{"formula": "H-passivated Si₀.₅Ge₀.₅(100)-2×1 (one H on every dimer atom) after an uptake of 2.4 HCl/nm²", "case": "recoil ejection of Cl from the surface, kick along the outward normal to the Cl atom, which has 1 Cl-Si bond to the surface and is outermost, 1.22 nm² cell at 0 K", "xc": "r²SCAN", "remark": "Bader's method divides the host's own bonds unreliably", "mean partial charge from Bader analysis on the silicon attached to it before momentum transfer [e]": 2.14}